Computed values

compound; system; functional; remark; (+3/+2) charge transition level above the VBM of amorphous In2O3 [eV]; (+3/+1) charge transition level above the VBM of amorphous In2O3 [eV]; (+2/0) charge transition level above the VBM of amorphous In2O3 [eV]
Fe on In's site near the interface of amorphous HfO2 on amorphous In2O3; 3.0 Å into the amorphous In2O3 from interface 1; HSE06; "one site in one model; the glass itself may hold the carrier; includes a wider rearrangement of the stack; involves a charge at which the stack's own anions bond to each other"; 1.33; 1.59; 1.58